Calculated properties

We ran r²SCAN on a (110)-oriented film of NbRh₂Al intermetallic (ca. 8 Å thick, outermost aluminum exchanged for cadmium) (remark: doubtful) and found that its density of states within about 0.2 eV of the Fermi level is 0.656 states/eV per atom.

We ran BEEF-vdW on the (010) face of orthorhombic Zr₆FeCo₅ intermetallic (Cmmm, no. 65) (13.3 Å slab) and found that its density of states within about 0.2 eV of the Fermi level is 0.805 states/eV per atom, its spin polarisation near the Fermi level is 17.81 % and its largest spin moment on one atom is 1.066 μB.

We ran HISS on the (010) surface of WMoGe2Si2 (Amm2) (6.9 Å film) (remark: doubtful) and found that its density of states within about 0.2 eV of the Fermi level is 0.471 states/eV per atom.

We ran GGA-PBEsol on the (100) tetragonal Cu₃SbTe₄ surface (I4̄2m, no. 121) (12.1 Å slab) (remark: doubtful: the average over energy may be far from the value at the Fermi level itself, and can even change the other way) and found that its density of states within about 0.2 eV of the Fermi level is 0.412 states/eV per atom.

We ran r²SCAN on hexagonal PdAu₃ intermetallic (P6₃/mmc, no. 194) and found that its density of states within about 0.2 eV of the Fermi level is 0.297 states/eV per atom.

When a (100) film of IrZn8 (about 8 Å thick ({110} on the underlying cubic axes), with Ag for the outermost Zn) is calculated with HISS+SOC, the density of states within about 0.2 eV of the Fermi level is 0.262 states/eV per atom.

We ran GGA-PBEsol on the (110) face of tetragonal Ti₈Ta intermetallic (I4/mmm, no. 139) (12.2 Å slab) and found that its density of states within about 0.2 eV of the Fermi level is 1.931 states/eV per atom.

We ran r2SCAN+SOC on the (101̄0) hexagonal lanthanum zinc aluminum silicide La₃ZnAl₃Si₂ surface (P6̄2m, no. 189) (18.7 Å slab) and found that its density of states within about 0.2 eV of the Fermi level is 0.344 states/eV per atom.

When a (112̄0)-oriented film of ordered Ba₀.₅Sr₀.₅F (~9 Å thick, indexed on the ordered crystal's axes) is calculated with GGA-PBEsol, the density of states within about 0.2 eV of the Fermi level is 0.332 states/eV per atom.

We ran BEEF-vdW on orthorhombic molybdenum cobalt nickel silicide Mo₃CoNi₂Si₃ (Imm2, no. 44) and found that its density of states within about 0.2 eV of the Fermi level is 0.852 states/eV per atom.

When a freestanding sheet of monoclinic AsP (P2/m, no. 10) (3L) is calculated with rVV10, the density of states within about 0.2 eV of the Fermi level is 0.185 states/eV per atom.

We ran TM on tetragonal CoNi₄ intermetallic (I4/m, no. 87) and found that its density of states within about 0.2 eV of the Fermi level is 1.269 states/eV per atom, its spin polarisation near the Fermi level is -74.18 % and its largest spin moment on one atom is 1.766 μB.

We ran BEEF-vdW on the (110) monoclinic platinum germanide Pt₅Ge surface (C2/m, no. 12) (8.9 Å slab) and found that its density of states within about 0.2 eV of the Fermi level is 0.940 states/eV per atom.

We ran PBEsol+U+SOC on the (110) face of tetragonal Gd₂AgZn intermetallic (P4/mmm, no. 123) (5.1 Å slab) and found that its density of states within about 0.2 eV of the Fermi level is 1.246 states/eV per atom, its largest spin moment on one atom is 7.093 μB and its largest orbital moment on one atom, in size is 0.016 μB.

When the (110) surface of fluorite-type PtSn2 (Fm-3m) (6.8 Å film) is calculated with vdW-DF3-opt1, the density of states within about 0.2 eV of the Fermi level is 0.641 states/eV per atom.

We ran HSE on the (010) monoclinic cerium cobalt carbide CeCoC₂ surface (Cc, no. 9) (13.0 Å slab) and found that its density of states within about 0.2 eV of the Fermi level is 0.320 states/eV per atom.